Calculated properties

- Zn$_7$Ru$_4$Y$_3$ (space group Immm, #71): r²SCAN Fermi velocity 3.60 10⁵ m/s
- CdSr$_2$As$_2$ (space group Pmmn, #59): HSE06 magnetization M 0.00 μB/atom
- NaFeSe2 (space group C2/c): r²SCAN+rVV10 magnetization M 0.00 μB/atom
- Li$_3$B$_4$C$_4$ (space group P$\bar{6}$m2, #187): r²SCAN+rVV10 enthalpy of formation -0.29 eV per atom
- BiPdBa (space group P$\bar{6}$m2, #187): PBEsol ρ$_{el}$-ph (T = 300 K, lowest-resistivity direction) 42.28 micro-ohm cm, ratio of the largest to the smallest principal resistivity 6.80, electron-phonon resistivity at 77 K in the Ziman approximation 13.96 micro-ohm cm, phonon-limited temperature coefficient of resistivity α (300 K) 0.34 % per K, Drude relaxation time at 300 K 5.3 fs, DFT-PBEsol intraband plasma frequency 3.95 eV
- SnIn$_4$ (space group R$\bar{3}$m, #166): r²SCAN volume per atom 26.8 Å3/atom
- Zr2CoIrBi2 (space group I-42d): HSE06 calculated smallest direct band-gap energy E$_g$,dir 1.29 eV
- Nb$_3$TeBr$_7$ (space group P3m1, #156): r²SCAN+rVV10 with independent particles and G0W0's gap, at long wavelengths static birefringence Δn (IPA) 0.243, n(0) (IPA) 2.68
- LiBiOI2 (space group P4/nmm): rev-vdW-DF2 magnetization M 0.00 μB/atom
- tetraphosphorus nonaoxide (P$_4$O$_9$) (space group Pm, #6): r²SCAN volumetric mass density 2.79 g/cc, formation energy with respect to competing phases 51 meV atom⁻¹, crystal binding energy relative to isolated atoms 5.01 eV per atom
- YCa$_3$BC$_5$ (space group Pm, #6): r²SCAN magnetization M 0.00 μB/atom
- yttrium oxytelluride (Y$_2$O$_2$Te) (space group I4/mmm, #139): r²SCAN+rVV10 calculated E$_{gap}$ 1.43 eV
- ordered Na$_{0.5}$Li$_{0.5}$ReN$_2$ (space group P$\bar{3}$m1, #164), temperature: 300: Boltzmann equation in PET-MAD (on a structure that the potential relaxed and DFT didn't) mean phonon thermal conductivity κ$_{ph}$ at 300 K from the Peierls-Boltzmann equation with a learned interatomic potential 42.70 W m-1 K-1, largest principal value of the lattice thermal conductivity tensor at 300 K (machine learning interatomic potential, phonon BTE) 60.10 W m-1 K-1, κ$_L$ along the lowest-κ direction at 300 K (MLIP, BTE) 7.70 W m-1 K-1, lattice thermal conductivity anisotropy ratio κ$_{max}$/κ$_{min}$ at 300 K (BTE, machine-learned potential) 7.77, directionally averaged lattice thermal conductivity κ$_L$ of the isotopically pure crystal at 300 K from the phonon BTE with an ML potential 43.50 W m-1 K-1, mode-averaged relative phonon linewidth ⟨Γ/ω⟩ (MLFF + BTE, 300 K) 0.9 %
- SrCa2H6 (space group P-3m1): r²SCAN+rVV10 electron density-of-states effective mass 1.28 m₀, effective electron mass m$_n$* in the direction of lowest mass 0.53 m₀, heaviest principal electron mass 0.55 m₀, energy separation to the next conduction band at the CBM 1.84 eV, hole DOS mass 0.32 m₀, m$_h$* along the lightest direction 0.33 m₀
- CaCl2-type platinum dioxide: rev-vdW-DF2 wavenumber of the most intense Raman band in the region above 50 cm⁻¹ 260 1/cm, maximum phonon frequency ω$_{max}$ at the Gamma point (no NAC) 682 1/cm [lab value: PtO2 (α, P-3m1): highest zone-centre phonon = 560 cm⁻¹ (Eg, highest of Raman-active modes only, Raman scattering)]
- MoGaO$_4$ (space group C2/m, #12): r²SCAN+D4 enthalpy of formation -2.14 eV per atom